CH2As4 [P1]
functional: rSCAN
m_h* (harmonic average over directions): 0.919 m0

cubic NaTaO3 [Pm-3m]
functional: mBJ+SOC
remark: doubtful
m_h* (harmonic average over directions): 1.868 m0